Calculations on NaScF4 (sodium scandium tetrafluoride) [P1] with r²SCAN yield a magnetic moment of 0.0 μB per atom. With r²SCAN, we obtain for Mn5RhPd2 [I4/mmm] a largest atomic moment of 4.01 μB, a magnetisation of 1.35 T, a size of the spin polarisation at Fermi level of 2 % and a lead of parallel spins over the best other order of -67 meV per magnetic atom. Calculations on CsMn2As2 [I4/mmm] with r²SCAN yield a magnetic moment of 0.0 μB per atom. With r²SCAN, we obtain for YPtAs-type BaPtAs a magnetic moment of 0.0 μB per atom.